First-principles data

Q: What does HISS give for a (11-20)-oriented film of KCuCl2 (thickness: approx. 10 Å, indexing: ordered cell, substitution: Rb for outermost K)?
A: The computed minimum direct band gap is 5.446 eV.

Q: What does r2SCAN meta-GGA give for ZrAuGe2 (P4/mmm)?
A: The N(E) within ~0.4 eV of E_F is 0.409 states/eV per atom.

Task: estimate the r2SCAN meta-GGA result for Bi2Ge3O9 (P63/m).
Answer: computed largest eigenvalue gap in the neighborhood of the Fermi level 3.611 eV and computed E_LUMO − E_HOMO 3.611 eV

Task: estimate the HSE06 hybrid DFT result for Bi substituting for Te in HfPtSe2Te2 (P-3m1) (1 in 8).
Answer: N(E) within ~0.4 eV of E_F 0.168 states/eV per atom

Q: What does vdW-DF-C09 give for a two-dimensional crystal of TaSnSe4 (C2/m) (thickness 1 layer) (remark: doubtful: it includes the strain energy of another functional's geometry)?
A: The ΔH_f is -0.45 eV/atom.

Task: estimate the HISS+SOC result for a Pb2HgF6(110) slab (Immm) (10.0-Å-thick slab) (remark: doubtful: it includes the strain energy of another functional's geometry).
Answer: surface energy γ 0.15 J/m^2

Task: estimate the r2SCAN+D3(BJ) result for the point defect V_Mg⁰ (site 2 of 2) in MgZn2O3 (Pm) (cell size N_atoms = 24).
Answer: M_tot per cell 2 μ_B and max. atomic spin moment m_s 0.433 μ_B

Task: estimate the optPBE-vdW result for Rh8ScSn15 (Imm2).
Answer: N(E) within ~0.4 eV of E_F 0.412 states/eV per atom

Q: What does DFT (PBEsol) give for Ca4AuSnN2 (Amm2)?
A: The volume is 20.4 Å³ per atom.

Task: estimate the r2SCAN meta-GGA result for an Ag2CdGeSeTe3(010) slab (Cm) (8.8-Å-thick slab).
Answer: electron affinity χ 4.45 eV

Q: What does HSE06 hybrid DFT give for a neutral O vacancy (5-fold site) in Ba3LaFe2O9 (P-3m1) (30-atom cell)?
A: The M_tot per cell is 14 μ_B and the max. atomic spin moment m_s is 3.635 μ_B.

Q: What does DFT (PBEsol) give for a neutral In vacancy (12-fold site) in CaIr2In7 (I4/mmm) (30-atom cell)?
A: The N(E) within ~0.4 eV of E_F is 0.537 states/eV per atom.

Task: estimate the DFT (PBEsol) result for a Mg2Zn3S2Te3(11-20) slab (R3m) (6.3-Å-thick slab).
Answer: valence band maximum below the vacuum level 5.58 eV

Q: What does r2SCAN meta-GGA give for the point defect Nb_Sc in discandium carbide (P-3m1) (on 1 of 18 sublattice sites)?
A: The N(E) within ~0.4 eV of E_F is 0.771 states/eV per atom.

Task: estimate the DFT (PBEsol) result for AgInTeSe (I2_12_12_1).
Answer: Θ_D (elastic) 166.3 K

Task: estimate the vdW-DF-C09 result for TiMn2Ga5 (I4/mmm).
Answer: net magnetic moment μ 0.58 Bohr magnetons per atom